First-principles data

We ran hybrid DFT (HSE06) on N_O with added F near the a-Al2O3/a-InGaZnO4 interface (z = 6.5 Å into amorphous InGaZnO4, with z = 0 at interface 1) (remark: one site in one model; a metastable level; the glass itself may hold the carrier; includes a wider rearrangement of the stack; an unsure charge correction; its depth differs with its charge; this method missed its lab check) and found that its transition level above valence band of amorphous InGaZnO4 (+4/+3) is 2.44 eV. When the gas-phase dissociative ionization e⁻ + Ti(OiPr)4 → Ti(OiPr)3⁺ + OiPr + 2 e⁻ is calculated with B2GP-PLYP-D3(BJ)//ωB97X-D3(BJ) (remark: not checked against measurements), the thermochemical threshold energy at 0 K is 10.44 eV. We ran r²SCAN+rVV10 on the etch step SF4(g) → F (on 1 Si) + SF3 (on 1 Si) (SF4 breaking its S-F bond) on Si(100) (clean, p(2×2), buckled dimers) (A_cell = 1.18 nm²) (remark: its k-points omit Γ, so the gap may be too wide) and found that its highest occupied level of the slab (before the step, relative to vacuum) is -5.35 eV and its lowest unoccupied level of the slab (before the step, relative to vacuum) is -4.90 eV. When the aqueous conversion of [WO(HO2)(O2)2(H2O)]⁻ (distorted pentagonal bipyramidal, singlet, ligand bound by 5 O, protonated at O) to [WO(H2O2)(O2)2(OH)]⁻ (pentagonal bipyramidal, singlet, ligand bound by 4 O and 1 OH, protonated at O and coordinated O) (balanced by liquid water; ligand, in any protonation state: peroxide) is calculated with PBE0-D3(BJ)/SMD//B3LYP-D4 with no outer waters (remark: not checked against measurements; a structure keeps a stray imaginary mode), the standard Gibbs energy change at 25 °C is -0.4 kJ/mol. We ran transition-state theory on rev-vdW-DF2//r²SCAN+rVV10 on the reaction [C4H9O3P]H* + HfCl4 → [C4H9O3P]HfCl3* + HCl at a full inhibitor layer of butylphosphonic acid (bound by BuPO3H2 → PC4H10O3* + H*; 3.8 per nm²) on bare C54-TiSi2(001) (1.57 nm² cell, gas at 10 Pa) (remark: not checked against measurements; a chelated product may be lower; the slab has a lower form; with estimated vibrations) and found that its log10 of the reverse rate constant in s⁻¹ (250 °C) is 12.1. When the reaction Si-N + HF → Si-F + H-N of one molecule with one Si-N bond in hydrogenated amorphous silicon nitride (SiN:H) with 20% H (modelled as Si44N62H26) (at one 1.76 Å bond picked as typical, with the attacked Si bonded to 4 N, and the leaving N to 3 Si at angles of 120° and 122° to the bond, in the product) is calculated with r²SCAN+rVV10 (remark: the glass is a bond-switching model; other bonds change too; the attacked bond doesn't fully break), the distance from the attacked Si to the leaving N is 1.89 Å, the distance from the attacked Si to the molecule's F is 2.25 Å, the distance from the molecule's F to the transferred H is 1.98 Å and the distance from the leaving N to the transferred H is 1.04 Å. We ran scalar-relativistic ωB97M-V on an isolated pair of neutral Cu and W atoms (lowest electronic state found, relative to the separate atoms) (remark: not checked against measurements; lacks spin-orbit coupling, which matters here) and found that its interaction energy (1 Å apart) is 147.0 eV, its interaction energy (1.1 Å apart) is 89.90 eV, its interaction energy (1.2 Å apart) is 55.31 eV, its interaction energy (1.3 Å apart) is 34.21 eV, its interaction energy (1.4 Å apart) is 21.20 eV and its interaction energy (1.5 Å apart) is 13.03 eV. When the reaction Rh(MeCp)(chd)* + O* → Rh(cyclo[C(CH2)CHCHCHCH])(chd)* + OH* on Rh(111) (chd: 1,3-cyclohexadiene) is calculated with harmonic transition-state theory on RPBE//rev-vdW-DF2, the log10 of the forward rate constant in s⁻¹ (200 °C, per site at unit coverages) is 0.3, the log10 of the forward rate constant in s⁻¹ (300 °C, per site at unit coverages) is 2.4, the log10 of the forward rate constant in s⁻¹ (400 °C, per site at unit coverages) is 4.0 and the log10 of the backward rate constant in s⁻¹ (300 °C, per site at unit coverages) is -2.8. When HfCl4 adsorbed on a full inhibitor layer of methanesulfonic acid (bound by MeSO3H → CH3SO3* + ½ H2; 6.1 per nm²) on W (110), bare (in-plane cell area 1.48 nm²) is calculated with optB88-vdW//r²SCAN+rVV10 (remark: not checked against measurements), the molecular adsorption energy (negative if bound) is -1.13 eV. When splitting of chemisorbed PH3 into adsorbed PH2 and a hydrogen adatom on Si-terminated Mo3Si(110) is calculated with harmonic transition-state theory on r²SCAN+rVV10//rev-vdW-DF2 (remark: the same calculation in rev-vdW-DF2 missed its lab check on barriers), the log10 of the forward rate constant in s⁻¹ (200 °C) is 8.3, the log10 of the forward rate constant in s⁻¹ (300 °C) is 9.0, the log10 of the forward rate constant in s⁻¹ (400 °C) is 9.5, the log10 of the backward rate constant in s⁻¹ (300 °C, per site at unit coverages) is 10.9 and the log10 of the reaction probability per collision from the gas (300 °C) is 0.0. We ran r²SCAN+rVV10//rev-vdW-DF2 on the reaction SiCl2N(C(CH3)(NCH3))(CH3)* → SiClN(C(CH3)(NCH3))(CH3)* + Cl* on Sc/Si-terminated ScSi(010) (axes c < a < b) (remark: the same calculation in rev-vdW-DF2 missed its lab check) and found that its activation barrier from the adsorbed reactant is 0.18 eV. When the aqueous cleavage of the Si-C bond of Si(OH)3-C≡CH (a cluster model of a low-k film, as made or after a plasma) by acid hydrolysis with H3O⁺ (3 further explicit waters, etchant at 1 mol/L, associative path) is calculated with B3LYP-D4/C-PCM (remark: this method missed its lab check; probably too high, as the hydronium must stay beside the bond), the Gibbs energy rise at 25 °C (between the two points that set ωB97M-V's barrier) is 164.2 kJ/mol.